Calculated properties

Mo_Al point defect close to the interface of amorphous Al2O3 on amorphous InGaZnO4, 4-coordinated site (all O) in amorphous Al2O3, 0.6 Å away from interface 2 by HSE06 (remark: one site in one model; this method missed its lab check) → A_iso(95Mo) of the atom with the highest spin population, q = +1 88.2 MHz